{"formula": "a free-standing (111) film of 10 cation layers cut from polar orthorhombic (Pca21) Hf0.5Zr0.5O2", "case": "polar axis c, Hf and Zr in alternate planes, with 1 × (OH⁻ added on the positive face and H⁺ added on the negative face) per 45 Å² cell", "xc": "r²SCAN+rVV10", "remark": "not checked against measurements; sensitive to the arrangement of H", "vacuum level difference between the polar faces (positive minus negative) [eV]": 0.94, "ionization potential change ΔI compared with the bare slab (bulk valence band top to vacuum level, both faces averaged) [eV]": -0.61}
{"formula": "amorphous ternary oxide containing gallium and zinc in a mole ratio of 1 to 1", "case": "Zn atom (bonded to 4 O; 3.64 Å from the defect) at an O vacancy holding one H (charge +1; as H on metal; the missing O was bonded to 1 Ga and 3 Zn; nearest metals Zn at 1.7 Å, Zn at 2.0 Å, Ga at 2.1 Å, Zn at 2.9 Å and Ga at 3.4 Å)", "xc": "LAK on r²SCAN geometries", "remark": "such values missed their lab check; a learned potential made the glass; the sign means little, as η is near 1", "⁶⁷Zn NMR quadrupolar coupling parameter C_Q [MHz]": 28.5}
{"formula": "(0001)-oriented wurtzite AlN between short-circuited titanium-terminated TiN(111) electrodes", "case": "8 cation planes thick, rock-salt TiN strained to fit the film, abrupt single-domain model, with 1 N added for each outermost cation at its top interface, polarized toward the top interface", "xc": "r²SCAN+rVV10", "remark": "not checked against measurements", "Ez in the film (+z along the out-of-plane polarization) [MV/cm]": 5.2}
{"formula": "H-covered Si(110) with one adatom bound to each topmost Si", "case": "etch step (*Si)(*SiH)2SiI + HI(g) → (*Si)(*SiH)SiI2 + *SiH2 (HI breaking the Si-Si chain bond), 1.25 nm² cell", "xc": "r²SCAN+rVV10", "ZPE correction to the reactant adsorption energy [eV]": 0.02, "change in zero-point energy from the separated reactants to the product [eV]": 0.04}
{"formula": "reaction [Sn(C2O4)(OH)2(H2O)2](aq) ⇌ [Sn(C2O4)(OH)3(H2O)]⁻(aq) + H⁺(aq)", "case": "ligand, in any protonation state: oxalate", "xc": "ωB97M-V/C-PCM//B3LYP-D4 with no outer waters and a literature proton hydration energy", "remark": "the same calculation in ωB97M-V/SMD missed its lab check", "−log₁₀ Ka (T = 25 °C)": -3.8}
{"formula": "SiH3Cl_ad on the Si-terminated (112) facet of tetragonal WSi2 in the presence of 9.6 preadsorbed silicon atoms per nm²", "case": "1.24 nm² cell", "xc": "rev-vdW-DF2", "remark": "this method missed its lab check on clean surfaces", "E_ads (negative if bound) [eV]": -0.57, "ΔΔE_ads vs. clean surface (positive = weaker binding) [eV]": -0.24}
{"formula": "V_O in amorphous In-Sn-Zn-O (In:Sn:Zn = 3:1:2 at. ratio)", "case": "mean over sites", "xc": "DD-PBE0 + transition-state theory with r²SCAN prefactors", "remark": "a learned potential made the glass; not checked against measurements; only 6 of 24 sites gave a value; in r2SCAN it would probably ionise first at most sites; a larger cell would probably lower r2SCAN's barrier at most sites", "base-10 logarithm of the transition-state-theory rate (per second) for the lowest-barrier vacancy hop, q = 0, 100 °C": -8.8, "base-10 logarithm of the transition-state-theory rate (per second) for the lowest-barrier vacancy hop, q = 0, 250 °C": -2.4, "base-10 logarithm of the transition-state-theory rate (per second) for the lowest-barrier vacancy hop, q = 0, 400 °C": 1.2}
{"formula": "NH2- and NH-covered beta-phase Si3N4(0001) (6.0 and 6.0 per nm², respectively)", "case": "C atom (in a molecule with no bond to the surface; bonded to N and 2 C; C-N 1.35 Å, C-C 1.39 to 1.41 Å) of intact adsorbed benzotriazole, coverage 0.67 per nm²", "xc": "HSE06 ΔSCF on r²SCAN+rVV10 geometries", "remark": "not checked against measurements", "core-level C 1s binding-energy shift (relative to C bonded to N and 2 C in gaseous benzotriazole, 1.36, 1.39 and 1.41 Å from its heavy neighbours) [eV]": -1.77}